DFT results

When the fcc Rh(111) / C2/m CuAl(010) junction (listed from the bottom up, matched at 11:1 surface cells, strained by up to 2.4%, each crystal's close-packed rows turned from the last one's by 5°) is calculated with r2SCAN (remark: this method missed its lab check; an idealized interface; it has moments that may be an artifact; a lower structure may exist), the work of adhesion (between the lower Rh and the upper CuAl) is 4.19 J/m².
We ran r2SCAN+rVV10 on Cu(111) under a methylated silica monolayer that faces it with 2 methyl groups and 2 hydroxyl groups per Si8O12 cell (model low-k dielectric) (remark: not checked against measurements; an idealized interface) and found that its work of adhesion is 0.236 J/m².
We ran r2SCAN on the W2N (fcc metal with ordered N in half of its octahedral holes)(001) / bcc Mo(110) junction (stacking from bottom to top, 3:8 coincidence cell, strain ≤ 2%, close-packed rows rotated by 8° from one crystal to the next) (remark: this method missed its lab check; an idealized interface; a lower structure may exist) and found that its work of adhesion (between the lower W2N and the upper Mo) is 4.49 J/m².
When the bcc Mo(110) / 3 atomic planes of N-terminated rock-salt TiN(111) / bcc W(110) junction (bottom-to-top order, commensurate at 10:9:10 surface unit cells, ≤1.1% strain, close-packed directions aligned) is calculated with PBEsol (remark: the same calculation in r2SCAN missed its lab check; an idealized interface), the work of adhesion (between the lower Mo and the TiN) is 5.07 J/m² and the work of adhesion (between the TiN and the upper W) is 5.32 J/m².
When the fcc Cu(111) / bcc Mo(110) junction (listed from the bottom up, matched at 10:8 surface cells, strained by up to 0.9%, each crystal's close-packed rows turned from the last one's by 6°) is calculated with RPBE (remark: the same calculation in r2SCAN missed its lab check; an idealized interface), the work of adhesion (between the lower Cu and the upper Mo) is 2.85 J/m².
We ran PBEsol on the CsCl-type RhAl(110) / 4 atomic planes of rock-salt TiN(001) / CsCl-type RhAl(110) junction (written from the bottom layer up, lattice-matched with 7:10:7 surface cells, strains up to 1%, close-packed rows misoriented by 9° at the lower interface and 9° at the upper) (remark: the same calculation in r2SCAN missed its lab check; an idealized interface) and found that its work of adhesion (between the TiN and the upper RhAl) is 1.49 J/m².
We ran PBEsol on the hcp Ru(0001) / 1 atomic plane of hcp Ti(0001) / hcp Ru(0001) junction (written from the bottom layer up, lattice-matched with 16:13:16 surface cells, strains up to 1.5%, close-packed rows misoriented by 14° at the lower interface and 14° at the upper) (remark: the same calculation in r2SCAN missed its lab check; an idealized interface) and found that its work of adhesion (between the Ti and the upper Ru) is 5.37 J/m².
When the fcc Ir(111)/Os2Al3-type Ru2Al3(110) interface (stacking from bottom to top, 15:3 coincidence cell, strain ≤ 2.1%, close-packed rows rotated by 25° from one crystal to the next) is calculated with RPBE (remark: the same calculation in r2SCAN missed its lab check; an idealized interface), the work of adhesion (between the lower Ir and the upper Ru2Al3) is 3.41 J/m².
When the C54 TiSi2(001) / 7 atomic planes of N-terminated rock-salt TiN(111) / hcp Ru(0001) junction (stack read upward, surface cells matched 3:7:9, imposed strain up to 2.7%, close-packed-row misorientation 18° at the first interface and 19° at the second, lattice constants increasing from a to c) is calculated with PBEsol (remark: the same calculation in r2SCAN missed its lab check; an idealized interface), the work of adhesion (between the lower TiSi2 and the TiN) is 3.32 J/m² and the work of adhesion (between the TiN and the upper Ru) is 3.25 J/m².
We ran PBEsol on Ru(0001) / 3-atomic-plane TaN(111) (rock salt, Ta termination) / Ru(0001), with hcp Ru (written from the bottom layer up, lattice-matched with 4:3:4 surface cells, strains up to 0.3%, close-packed rows misoriented by 30° at the lower interface and 30° at the upper) (remark: the same calculation in r2SCAN missed its lab check; an idealized interface) and found that its work of adhesion (between the TaN and the upper Ru) is 6.11 J/m².
When the Ru(0001)/ZrAl(001) junction between hcp Ru and CrB-type ZrAl (stacking from bottom to top, 8:3 coincidence cell, strain ≤ 2.8%, close-packed rows rotated by 9° from one crystal to the next) is calculated with PBEsol (remark: the same calculation in r2SCAN missed its lab check; an idealized interface), the work of adhesion (between the lower Ru and the upper ZrAl) is 4.52 J/m².
We ran PBEsol on the coincidence interface of Rh(111) with β-Si3N4(0001) (matched at 25:3 surface cells, rotated by 30°, Si3N4 strained by 2% and 2%) (remark: the same calculation in r2SCAN missed its lab check; an idealized interface) and found that its work of adhesion is 2.66 J/m².
When the fcc Ir(111) / one sheet of 2H-MoS2 / fcc Ir(111) junction (listed from the bottom up, matched at 4:3:4 surface cells, strained by up to 0.7%, each crystal's close-packed rows turned from the last one's by 30° then 30°, the two leads aligned, taking the sheet's zigzag rows) is calculated with r2SCAN+rVV10 (remark: the same calculation in r2SCAN missed its lab check; an idealized interface), the work of adhesion (between the 2H-MoS2 and the upper Ir) is 1.55 J/m².
When the bcc W(110) / 2 atomic planes of rock-salt TiN(001) / bcc W(110) junction (listed from the bottom up, matched at 15:12:15 surface cells, strained by up to 2.2%, each crystal's close-packed rows turned from the last one's by 8° then 8°) is calculated with RPBE (remark: the same calculation in r2SCAN missed its lab check; an idealized interface), the work of adhesion (between the TiN and the upper W) is 1.63 J/m².
We ran PBEsol on the rock-salt ZrN(001) / fcc Ir(111) junction (listed from the bottom up, matched at 3:5 surface cells, strained by up to 1.3%, each crystal's close-packed rows turned from the last one's by 14°) (remark: the same calculation in r2SCAN missed its lab check; an idealized interface) and found that its work of adhesion (between the lower ZrN and the upper Ir) is 2.77 J/m².
When the Ru(0001)/RuSi(110) junction between hcp Ru and CsCl-type RuSi (bottom-to-top order, commensurate at 15:8 surface unit cells, ≤0.8% strain, close-packed directions aligned) is calculated with r2SCAN (remark: this method missed its lab check; an idealized interface), the work of adhesion (between the lower Ru and the upper RuSi) is 4.06 J/m².